Calculated properties

LAK + Landauer transport gives Ru at the [1-10]-tilt Σ3 (112) coherent twin boundary in body-centered cubic Mo (substituting for Mo, 8.22 solute atoms per nm²) (remark: the same calculation in r2SCAN missed its lab check on pure metals' clean boundaries; the solute changed the boundary's structure; may not be converged) a solute contribution to the specific grain boundary resistance of 0.133 fΩ m², a RA product of 0.810 fΩ m², an average probability of electron reflection of 48.3 % and an area-normalized Landauer conductance of 0.5961 ×10¹⁵ S/m².
r2SCAN + Landauer transport predicts that the (203) symmetric tilt boundary with tilt axis [010] in C11b WSi2 (remark: this method missed its lab check on pure metals' clean boundaries; a lower structure may exist; sensitive to the cell, as the crystal has few channels; may not be converged) has a RA product of 11.8 fΩ m², an average probability of electron reflection of 64.2 % and an area-normalized Landauer conductance of 0.05427 ×10¹⁵ S/m².
r2SCAN predicts that Ga dopant at an Ti lattice site, cation-plane coherent TB on (111), in NTi in #225 (remark: not checked against measurements) has an E_seg at the site nearest the fault plane, negative for binding of 0.839 eV, a minimum segregation energy among sites near the fault, negative if attractive of -0.111 eV and a change in fault energy per 1% of sites, estimated for a dilute random solid solution of 13.2 mJ/m².
RPBE-D3//r2SCAN+rVV10 gives BCl3 adsorbed on bare bixbyite-structured In2O3(111) (coverage 0.56 per nm², reacted: split into BCl2 (on O) and Cl (on In), 1 B-Cl bond opened) (remark: not checked against measurements; other products may be lower) a reaction energy for chemisorption from the gas, with reaction at the surface (negative = exothermic) of -2.76 eV.